Computed values

DFT-PBEsol run on Cl at the coincidence interface of Cu(111) with β-Si3N4(0001), one solute atom per 0.50 nm², matched at 9:1 surface cells, rotated by 0°, Si3N4 strained by -0.3% and -0.3% (remark: not checked against measurements; an idealized interface, with no sites tried inside the Si3N4) finished: min E_seg vs. substitutional solute in bulk Cu (E_seg < 0: segregation favored) = -1.24 eV
RPBE run on Co at the coincidence-site interface formed by Cu(111) and 3C-SiC(-1-1-1) with C termination, A = 0.72 nm² per solute, coincidence lattice of 13:9 surface meshes, azimuthal rotation 13.9°, SiC strained by -1.4% and -1.4% (remark: not checked against measurements; an idealized interface, with no sites tried inside the SiC) finished: min E_seg vs. substitutional solute in bulk Cu (E_seg < 0: segregation favored) = -0.16 eV
DFT-r2SCAN run on palladium at the coincidence interface joining Cu(111) to bcc Ta(110), substituting on the most compressed Cu site, one solute atom per 0.78 nm², matched at 14:10 surface cells, rotated by 10.2°, Ta strained by 3.1% and -2.7% (remark: not checked against measurements; an idealized interface, with no sites tried inside the Ta) finished: ΔE_seg (bulk Cu substitutional reference, negative = exothermic segregation) = 0.10 eV
DFT-r2SCAN run on Mo impurity at the Σ5 (310)[001] symmetric tilt grain boundary in face-centered cubic Cu, area per solute atom of 0.81 nm² (remark: this method missed its lab check) finished: min E_seg vs. substitutional solute in bulk Cu (E_seg < 0: segregation favored) = -0.82 eV
DFT-r2SCAN run on tin at the coincidence interface joining the (111) face of copper to the tantalum-terminated (0001) face of trigonal Ta2N, substitutional solute on the Cu sublattice at 1.0 Å from the interfacial plane, 0.72 nm² per solute, 13:9 supercell matching, rotation 13.9°, in-plane strain in Ta2N of -1.2% and -1.2% (remark: not checked against measurements; an idealized interface, with no sites tried inside the Ta2N) finished: ΔE_seg (bulk Cu substitutional reference, negative = exothermic segregation) = -0.14 eV
DFT-r2SCAN run on Ni at the coincidence interface of Cu(111) with N-terminated TiN(111), one solute atom per 0.66 nm², matched at 4:3 surface cells, rotated by 30°, TiN strained by -2.4% and -2.4% (remark: not checked against measurements; an idealized interface, with no sites tried inside the TiN) finished: min E_seg vs. substitutional solute in bulk Cu (E_seg < 0: segregation favored) = -0.07 eV
DFT-PBEsol run on Zn-segregated Cu(111)/Ru(0001) coincidence interface, 1 solute per 0.72 nm², 13:12 surface unit cell match, twist angle 16.1°, Ru strain -2.7% and -2.7% (remark: not checked against measurements; an idealized interface, with no sites tried inside the Ru) finished: min E_seg vs. substitutional solute in bulk Cu (E_seg < 0: segregation favored) = -0.13 eV
DFT-r2SCAN run on Co segregant at the Ta-terminated Cu(111)/WC-type TaN(0001) coincidence interface, on the most strongly compressed Cu site, 0.66 nm²/solute, 4:3 matched surface cells, rotated 30°, TaN strained by -0.6%/-0.6% (remark: not checked against measurements; an idealized interface, with no sites tried inside the TaN) finished: ΔE_seg (bulk Cu substitutional reference, negative = exothermic segregation) = -0.03 eV
DFT-r2SCAN run on Ag at the coincidence-site interface formed by Cu(111) and wurtzite-type AlN(0001) with Al termination, on the most strongly compressed Cu site, 0.72 nm²/solute, 13:9 matched surface cells, rotated 13.9°, AlN strained by -2.2%/-2.2% (remark: not checked against measurements; an idealized interface, with no sites tried inside the AlN) finished: ΔE_seg (bulk Cu substitutional reference, negative = exothermic segregation) = 0.03 eV
DFT-PBEsol run on Bi segregant at the O-terminated Cu(111)/SiO2(0001) coincidence interface (SiO2 as α-quartz), A = 0.66 nm² per solute, coincidence lattice of 4:1 surface meshes, azimuthal rotation 0°, SiO2 strained by 2.8% and 2.8% (remark: not checked against measurements; an idealized interface, with no sites tried inside the SiO2) finished: min E_seg vs. substitutional solute in bulk Cu (E_seg < 0: segregation favored) = -1.14 eV
DFT-r2SCAN run on Ag at the Cu(111)/α-Al2O3(0001) coincidence interface with Al-terminated α-Al2O3, substitutional solute on the Cu sublattice at 1.7 Å from the interfacial plane, 0.72 nm² per solute, 13:4 supercell matching, rotation 13.9°, in-plane strain in Al2O3 of -4.2% and -4.2% (remark: not checked against measurements; an idealized interface, with no sites tried inside the Al2O3; the cell's two interfaces act on each other across the thin layer) finished: ΔE_seg (bulk Cu substitutional reference, negative = exothermic segregation) = 0.01 eV